DFT results

Ba3Au2In7 (R-3m) by GGA-PBEsol => volume 27.2 Å³/atom
Ni<sub>3</sub>Cu<sub>2</sub>Al (P-3m1), (0001) surface plane, 18.5 Å film by LDA => theoretical band gap 0.00 eV
Nb<sub>2</sub>AsP (C2) by evGW@r2SCAN (remark: doubtful: the k-points may have missed a band edge, or a crossing of bands) => theoretical widest gap near the Fermi level 0.212 eV, theoretical gap between filled and empty levels 0.212 eV
CsScCdCl6 (P312) by HSE => theoretical band gap 5.19 eV
Ba2CaPbTi4O12 (Fmm2) by HSE => mean distance from Ca to its 11 nearest neighbours 2.748 Å
SnBi<sub>2</sub>PbO<sub>6</sub> (R3) by WC (remark: doubtful: it includes the strain energy of another functional's geometry) => formation energy -1.29 eV/atom
CsRbBr2F2 (I4mm), (110) surface, 11.8 Å film by r²SCAN => surface energy 0.10 J/m2
Tl<sub>4</sub>SSe (C2/m), (010) surface plane, 8.7 Å film by r²SCAN => electron affinity 3.33 eV
SrGeV2O8 (P-3), neutral Ge-on-V antisite, 36-atom cell by r²SCAN => net spin moment of the cell 1 μB, largest spin moment on one atom 0.549 μB
MgZrPd (P31m), neutral Mg vacancy, 27-atom cell, from the pure elements by r²SCAN => formation energy 0.26 eV
tetragonal perovskite lead(II) titanate, Ru<sub>Ti</sub> center, 1 in 8 by r²SCAN (remark: doubtful) => largest spin moment on one atom 1.089 μB
W<sub>2</sub>Mo<sub>3</sub>N<sub>5</sub> (P-6m2) by PET-MAD-S 1.6 (machine-learned potential) => bulk modulus 303 GPa
Mg<sub>5</sub>Pd<sub>6</sub>Sn (P2/m), Li<sub>Pd</sub> center (next to 7 Mg, 6 Pd and 1 Sn), 1 in 12 by r2SCAN+D3(BJ)+SOC (remark: doubtful: it includes the strain energy of another functional's geometry) => substitution energy 0.88 eV
HfTi<sub>2</sub>O<sub>6</sub> (P1), V<sub>O</sub><sup>×</sup> center (site 3 of 6), 36-atom cell, from the pure elements by SevenNet-0 (machine-learned potential) => formation energy 4.17 eV
Mg<sub>2</sub>Pb<sub>4</sub>Se<sub>5</sub>I (P3m1), far pair by HSE => theoretical widest gap near the Fermi level 0.969 eV, theoretical gap between filled and empty levels 0.969 eV
InSe<sub>3</sub> (P1), two-dimensional (2D) nanosheet, 1 layer by rVV10 => cleavage energy 0.37 J/m2
Hf<sub>3</sub>S<sub>2</sub>SeTe<sub>3</sub> (Cm), two-dimensional (2D) nanosheet, 1 layer by r2SCAN+D3(BJ) => cleavage energy 0.31 J/m2
Cd3Y3PtCu2 (P-62m) by rSCAN => density of states within about 0.4 eV of the Fermi level 0.764 states/eV per atom
HfNi<sub>2</sub>Si<sub>2</sub> (I4/mmm), Ge<sub>Si</sub> center, 1 in 18 by BEEF-vdW => substitution energy 0.79 eV
Mo<sub>3</sub>S<sub>2</sub>Se<sub>3</sub>Te (Cm), two-dimensional (2D) nanosheet, 1 layer by r2SCAN+D3(BJ) => theoretical band gap 1.57 eV
MgZn<sub>3</sub>S<sub>2</sub>Te<sub>2</sub> (Pm) by TASK (remark: doubtful) => hole mass (harmonic mean over directions) 0.456 m_e
Rb<sub>2</sub>AgNbS<sub>4</sub> (Fddd), (010) surface plane, 13.5 Å film by GGA-PBEsol => surface energy 0.21 J/m2
LaPdSi (P6<sub>3</sub>/mmc), As<sub>Si</sub> center, 1 in 8 by r²SCAN => substitution energy -1.31 eV
RaMg<sub>2</sub>S<sub>3</sub> (Immm) by HSE => theoretical band gap 3.16 eV